Simulation summary

* Mn₈FeNi₉Al₁₈ (space group C2/m): r2SCAN meta-GGA formation energy -0.5 eV per atom
* NaAcS₂ (space group R3̄m): r2SCAN meta-GGA formation energy -2.1 eV per atom